Computed values

With DFT (r2SCAN), we obtain for Sn2GeSi (space group I-42d, #122) a theoretical bandgap energy of 0.3 eV.

Calculations on La4SrBa2O9 (space group R3, #146) with DFT (r2SCAN) yield a maximum phonon frequency at Γ (simulation cell) of 609.8 cm⁻¹ and a mixing energy relative to Ba3La4O9 and Sr3La4O9 in the R3 structure of -2.205 meV per atom.